Calculated properties

monoclinic HfO2 [P21/c], Cr on Hf's site, charge -2, spin 2, about C1 symmetry, nucleus: O with 3 Hf at 2.05 to 2.13 Å, 3.31 Å from the atom with the most spin by HSE06 (remark: the sign means little, as η is near 1) => quadrupole coupling eQVzz/h of ¹⁷O -0.75 MHz, field-gradient asymmetry η 0.99
low quartz (SiO2), sulfur on the oxygen site, charge +1, spin 1/2, about C1 symmetry, nucleus: O with 2 Si at 1.59 to 1.63 Å, 2.87 Å from the atom with the most spin by r²SCAN on HSE06 geometries => quadrupole coupling eQVzz/h of ¹⁷O -4.71 MHz, net spin on the atom (in its Voronoi cell) 0.036 electrons
θ-Al2O3, vacant aluminum site, charge +1, spin 1, on the Al site with 4 O at a mean 1.77 Å, about C1 symmetry, nucleus: O with 1 O at 1.32 Å and 1 Al at 2.07 Å, 6.5 Å from the atom with the most spin by r²SCAN on HSE06 geometries (remark: the state is in doubt) => quadrupole coupling eQVzz/h of ¹⁷O 16.1 MHz, net spin on the atom (in its Voronoi cell) 0.553 electrons